DFT results

hcp holmium; r²SCAN (remark: 4f moments left out); spin moment of Ho: 0.34 μB; vs experiment: ordered moment 9.7 μB (for Ho, approximate, conical structure, neutron diffraction)